C14 ZrAl2 in P63/mmc was studied in r²SCAN, where its calculated E_g equals 0.00 eV. Experimentally, it has a band gap of 0 eV (a metal, no gap).